Crystal; Case; Method; Remark; Out-of-plane polar cation-anion offset in cation plane 1 [Å]; Out-of-plane polar cation-anion offset in cation plane 2 [Å]; Out-of-plane polar cation-anion offset in cation plane 3 [Å]; Out-of-plane polar cation-anion offset in cation plane 4 [Å]; Out-of-plane polar cation-anion offset in cation plane 5 [Å]; Out-of-plane polar cation-anion offset in cation plane 6 [Å]
shorted metal-ferroelectric-metal structure of Pca2_1 Hf₀.₅Zr₀.₅O₂(111) with Ru(0001) as top and bottom electrodes; 6 cation planes thick, ordered alloy, hcp Ru strained to fit the film, abrupt single-domain model, polarization counted from cubic fluorite, with Zr in place of all the outermost cations at its top interface, polarized toward the top interface, planes counted from the interface that the polarization points away from; r2SCAN+rVV10; not checked against measurements; 0.16; 0.19; 0.18; 0.18; 0.18; 0.23